{"formula": "TS1 of In(OH)₂(H₂O)-AsH₂ + H2O (In–As scission, NH₃-assisted, aqueous, InAs cluster model)", "case": "3 further explicit waters, etchant at 1 mol/L, a path on which the metal first binds the new group; at this point: In-N forms", "xc": "B3LYP-D4/C-PCM", "In-As distance (bond to the leaving group) [Å]": 2.590, "magnitude of the imaginary frequency [cm-1]": 159, "In-N distance (forming bond) [Å]": 2.932, "angle between the forming bond and the bond to the leaving group [degrees]": 83}